DFT results

r2SCAN run on Ag2GeS3 (space group Cmc2_1), XPS S 2p signal, reference: 2H-TaS2, in space group 194 finished: binding energy E_B (E_VBM = 0) = 161.65 eV, ΔBE = 0.84 eV, initial-state core-level shift = 0.41 eV, screening correction to the initial-state core-level shift = 0.43 eV
HSE06 run on AlPS4 (aluminum thiophosphate) (space group P-42c), XPS Al 2p3/2 signal finished: binding energy E_B (E_VBM = 0) = 72.83 eV
HSE06 run on delafossite CuNbN2, XPS Nb 3d5/2 signal finished: binding energy E_B (E_VBM = 0) = 203.68 eV
r2SCAN run on H-type lanthanum disilicate, XPS O 1s signal, reference: IrO2, in space group 136 finished: binding energy E_B (E_VBM = 0) = 528.48 eV, ΔBE = -1.52 eV, initial-state core-level shift = -3.80 eV, screening correction to the initial-state core-level shift = 2.28 eV
HSE06 run on Ba4Sn3O10 (space group I4/mmm), O 1s core level finished: binding energy E_B (E_VBM = 0) = 526.26 eV
r2SCAN run on C4H6F4Li2N2O11S4 (space group P-1), N 1s core level, reference: TiN, in space group 225 finished: binding energy E_B (E_VBM = 0) = 397.11 eV, ΔBE = -0.06 eV, initial-state core-level shift = -2.81 eV, screening correction to the initial-state core-level shift = 2.75 eV
HSE06 run on hexagonal Li2O2 (space group P63/mmc), O 1s core level finished: binding energy E_B (E_VBM = 0) = 529.43 eV
HSE06 run on Mg2CdS3 (space group Fdd2), XPS S 2p3/2 signal finished: binding energy E_B (E_VBM = 0) = 159.51 eV
HSE06 run on sinoite (disilicon dinitride oxide), XPS N 1s signal finished: binding energy E_B (E_VBM = 0) = 394.96 eV
HSE06 run on CuGa3P2Se2 (space group P-4m2), XPS Se 3d5/2 signal finished: binding energy E_B (E_VBM = 0) = 53.43 eV
r²SCAN+U run on MgV2O4 (space group I4_1/a), XPS Mg 2p3/2 signal finished: binding energy E_B (E_VBM = 0) = 50.71 eV
r2SCAN run on cubic zirconia (space group Fm-3m), XPS O 1s signal, reference: IrO2, in space group 136 finished: binding energy E_B (E_VBM = 0) = 528.01 eV, ΔBE = -1.99 eV, initial-state core-level shift = -3.42 eV, screening correction to the initial-state core-level shift = 1.42 eV